First-principles data

a-InZnO (In:Zn = 1:2), Zn atom (bonded to 4 O; 2.91 Å from the defect) at an O vacancy holding one H (charge +1; as H on metal; the missing O was bonded to 2 In and 2 Zn; nearest metals Zn at 1.9 Å, In at 2.3 Å, Zn at 2.6 Å, In at 2.7 Å and Zn at 3.1 Å) / HSE06 on r²SCAN geometries (remark: such values missed their lab check; a learned potential made the glass; the sign means little, as η is near 1) / nuclear quadrupole coupling constant C_Q of ⁶⁷Zn -16.9 MHz
amorphous phase of In-Ga-Zn-O with 5:1:6 cation stoichiometry, Zn atom (bonded to 4 O; 3.00 Å from the defect) at interstitial H (charge -1; as a hydroxyl; nearest metals Zn at 2.5 Å, Zn at 2.6 Å, Ga at 2.6 Å, Zn at 2.7 Å and Zn at 3.0 Å) / HSE06 on r²SCAN geometries (remark: such values missed their lab check; a learned potential made the glass; it may ionize in a larger cell; metals trap two of the electrons, and in HSE06 such forms are almost never as stable as charge +1; includes a lasting rearrangement of the glass) / nuclear quadrupole coupling constant C_Q of ⁶⁷Zn 21.6 MHz
amorphous phase of In-Ga-Zn-O with 1:3:6 cation stoichiometry, Zn atom (bonded to 4 O at 1.94 to 2.06 Å), sample 6, generated by quenching, no defect introduced / r²SCAN with semicore states (remark: such values missed their lab check; a learned potential made the glass) / nuclear quadrupole coupling constant C_Q of ⁶⁷Zn 27.9 MHz
amorphous In-Zn oxide (In:Zn = 1:1), Zn atom (bonded to 4 O; 3.70 Å from the defect) at interstitial H (charge +1; as a hydroxyl; nearest metals Zn at 2.3 Å, Zn at 2.3 Å, Zn at 2.6 Å, In at 2.6 Å and In at 2.8 Å) / LAK on r²SCAN geometries (remark: such values missed their lab check; a learned potential made the glass) / nuclear quadrupole coupling constant C_Q of ⁶⁷Zn 19.8 MHz